First-principles data

GGA-PBEsol predicts that Be2Hf [Cmmm] has a cell volume per atom of 12.8 Å³/atom.
GGA-PBEsol predicts that a (100)-oriented surface of YMn2Ge2 (yttrium manganese germanide) [I4/mmm, no. 139] (7.8-Å-thick slab) has a specific surface energy of 1.97 J m-2.
rev-vdW-DF2+SOC predicts that a (11-20)-oriented surface of Mo-Co-Ni compound MoCoNi [P3m1, no. 156] (3.9-Å-thick slab) has a net magnetic moment μ of 0.37 μB per atom.
GGA-PBEsol gives a (110)-oriented surface of V-Al compound V3Al [P4/mmm, no. 123] (6.5-Å-thick slab) a work function of 4.76 eV.
r²SCAN gives a (0001)-oriented surface of La2O3 (lanthanum oxide) [R-3c, no. 167] (7.7-Å-thick slab) an ionization potential (IP) of 3.47 eV.
r²SCAN predicts that the Ag-Cu compound Ag4Cu5 [P-1, no. 2] has a ΔHf of 0.11 eV atom⁻¹.
r2SCAN+SOC gives a (100)-oriented surface of Rh-Ga compound RhGa3 [P4_2/mnm, no. 136] (16.2-Å-thick slab) a DOS near EF (about ±0.2 eV) of 0.307 states/eV per atom.
TASK gives Rb2Al2SeS3 [P1] a computed band gap of 5.59 eV.
GGA-PBEsol predicts that a Ga substitutional on Ti in C15 TiCr2 (1 in every 8 substituted) has a DOS near EF (about ±0.4 eV) of 0.761 states/eV per atom.
r²SCAN gives Y6P2SbAs3 [Cm, no. 8] a density of 5.233 g/cm3, an average nearest-neighbor distance of 2.885 Å, an a of 21.49 Å, a unit-cell edge length b of 4.121 Å, a c lattice constant of 7.156 Å and a β angle of the conventional unit cell of 109.4 °.
r²SCAN predicts that LiTiCo4Si2 (lithium titanium cobalt silicide) [P4/mmm, no. 123] has a net magnetic moment μ of 0.16 μB per atom.
GGA-PBEsol gives Na2Li2PbSb2 (sodium lithium lead antimonide) [R-3m, no. 166] a Debye temperature from elastic constants of 227.8 K.